r2SCAN gives VW₂B₄ [Immm] a maximum local magnetic moment of 0.47 Bohr magnetons, a saturation magnetic polarisation J_s of 0.00 T, a magnitude of the spin polarisation P at the Fermi energy of 0.00 % and a magnetic energy difference ΔE = E_other − E_FM (lowest-energy other order) of -11 meV per magnetic atom.
r2SCAN predicts that Ho₅Tl₂Sb₂ [Cmce] (remark: 4f moments left out; the magnetic order is undecided) has a maximum local magnetic moment of 0.08 Bohr magnetons, a saturation magnetic polarisation J_s of 0.04 T, a magnitude of the spin polarisation P at the Fermi energy of 63 % and a magnetic energy difference ΔE = E_other − E_FM (lowest-energy other order) of 3 meV per magnetic atom.
r2SCAN predicts that ZrV₂Al₄ [I4/mmm] has a maximum local magnetic moment of 1.51 Bohr magnetons, a saturation magnetic polarisation J_s of 0.00 T, a magnitude of the spin polarisation P at the Fermi energy of 0.00 % and a magnetic energy difference ΔE = E_other − E_FM (lowest-energy other order) of -137 meV per magnetic atom.
r2SCAN gives Sc₆Fe₂Cd [Immm] a maximum local magnetic moment of 2.29 Bohr magnetons, a saturation magnetic polarisation J_s of 0.08 T, a magnitude of the spin polarisation P at the Fermi energy of 19 % and a magnetic energy difference ΔE = E_other − E_FM (lowest-energy other order) of 15 meV per magnetic atom.
r2SCAN predicts that AuCu3-type YbPd₃ (remark: the magnetic order is undecided) has a maximum local magnetic moment of 0.62 Bohr magnetons, a saturation magnetic polarisation J_s of 0.00 T, a magnitude of the spin polarisation P at the Fermi energy of 0.00 % and a magnetic energy difference ΔE = E_other − E_FM (lowest-energy other order) of -2 meV per magnetic atom.
r2SCAN gives CrGa₂ [C2/c] a maximum local magnetic moment of 3.02 Bohr magnetons, a saturation magnetic polarisation J_s of 0.00 T, a magnitude of the spin polarisation P at the Fermi energy of 0.00 % and a magnetic energy difference ΔE = E_other − E_FM (lowest-energy other order) of -267 meV per magnetic atom.
r2SCAN gives Sc₄V₂O₉ [P3̄c1] (remark: the magnetic order is undecided) a maximum local magnetic moment of 1.48 Bohr magnetons and a saturation magnetic polarisation J_s of 0.28 T.
r²SCAN+U gives Ag₂CuMnO₄ [P2/m] a maximum local magnetic moment of 2.68 Bohr magnetons, a saturation magnetic polarisation J_s of 0.00 T and a magnetic energy difference ΔE = E_other − E_FM (lowest-energy other order) of -43 meV per magnetic atom.
r2SCAN gives Y₃Ni₄Ga₄ [Immm] (remark: the magnetic order is undecided) a maximum local magnetic moment of 0.24 Bohr magnetons, a saturation magnetic polarisation J_s of 0.03 T, a magnitude of the spin polarisation P at the Fermi energy of 5 % and a magnetic energy difference ΔE = E_other − E_FM (lowest-energy other order) of 0.0 meV per magnetic atom.
r2SCAN gives EuIrSi3 [I4mm] a maximum local magnetic moment of 6.66 Bohr magnetons, a saturation magnetic polarisation J_s of 0.00 T, a magnitude of the spin polarisation P at the Fermi energy of 0.00 % and a magnetic energy difference ΔE = E_other − E_FM (lowest-energy other order) of -9 meV per magnetic atom.
r2SCAN gives HfTi₂ [P6/mmm] a maximum local magnetic moment of 0.71 Bohr magnetons, a saturation magnetic polarisation J_s of 0.00 T, a magnitude of the spin polarisation P at the Fermi energy of 0.00 % and a magnetic energy difference ΔE = E_other − E_FM (lowest-energy other order) of -16 meV per magnetic atom.
r²SCAN+U gives LiNiMnO₄ [Imma] a maximum local magnetic moment of 2.64 Bohr magnetons, a saturation magnetic polarisation J_s of 0.70 T and a magnetic energy difference ΔE = E_other − E_FM (lowest-energy other order) of 4 meV per magnetic atom.
HSE06 gives MnAlF₅ [Cmcm] a maximum local magnetic moment of 4.19 Bohr magnetons, a saturation magnetic polarisation J_s of 0.00 T and a magnetic energy difference ΔE = E_other − E_FM (lowest-energy other order) of -2 meV per magnetic atom. Experiment gives MnAlF5 (phase not stated) an ordered moment of 4.05 μB (for Mn, 1.2 K).
r²SCAN+U predicts that MnPtSeO₆ [P3̄1c] has a maximum local magnetic moment of 4.28 Bohr magnetons, a saturation magnetic polarisation J_s of 0.00 T and a magnetic energy difference ΔE = E_other − E_FM (lowest-energy other order) of -8 meV per magnetic atom.
r2SCAN gives Mn₇InN₂ [P4/mmm] a maximum local magnetic moment of 4.04 Bohr magnetons, a saturation magnetic polarisation J_s of 0.23 T, a magnitude of the spin polarisation P at the Fermi energy of 23 % and a magnetic energy difference ΔE = E_other − E_FM (lowest-energy other order) of -85 meV per magnetic atom.
r2SCAN gives Zr6FeGa2 [P-62m] a maximum local magnetic moment of 1.37 Bohr magnetons, a saturation magnetic polarisation J_s of 0.00 T, a magnitude of the spin polarisation P at the Fermi energy of 0.00 % and a magnetic energy difference ΔE = E_other − E_FM (lowest-energy other order) of -11 meV per magnetic atom.